Simulation summary

- rock-salt scandium antimonide in Fm-3m, (100)-oriented surface: r²SCAN+rVV10 work function 4.4 eV
- NiAs-type vanadium phosphide, (10-11)-oriented surface: r²SCAN+rVV10 work function 4.2 eV
- ScNd<sub>2</sub>Si<sub>2</sub> in P4/mbm, (100)-oriented surface: r2SCAN work function 3.4 eV
- Ti<sub>5</sub>O in C2/c, (310)-oriented surface: r2SCAN work function 3.3 eV
- Al<sub>4</sub>RhLu<sub>2</sub>Si<sub>2</sub> in I4/mmm, (112)-oriented surface: r2SCAN work function 4.1 eV
- Ag<sub>4</sub>Ba in C2/m, (112)-oriented surface: r2SCAN work function 3.3 eV
- Hf<sub>3</sub>SiO in Cmcm, (130)-oriented surface: r²SCAN+rVV10 work function 3.9 eV
- PdZr<sub>2</sub>Sb<sub>3</sub> in P-4m2, (001)-oriented surface: LDA work function 4.8 eV
- Y2Si in Cmcm, (001) surface: r2SCAN work function 3.3 eV
- Ga<sub>2</sub>Nb<sub>5</sub>Sb in I4/mcm, (114)-oriented surface: r2SCAN work function 4.0 eV
- Ti<sub>10</sub>GeSb<sub>6</sub> in P-31m, (2-1-12)-oriented surface: r2SCAN work function 4.0 eV
- InTe<sub>2</sub> in Cmcm, (021)-oriented surface: r²SCAN+rVV10 work function 5.2 eV
- YFe2SiC in Cmcm, (110) surface: r²SCAN+rVV10 work function 3.0 eV
- WSi in P213, (210) surface: r2SCAN work function 4.6 eV
- CoZnSb2 in P-3m1, (10-10) surface, no spin: r2SCAN work function 4.5 eV
- A15 SnTa<sub>3</sub>, (111)-oriented surface: r2SCAN work function 4.1 eV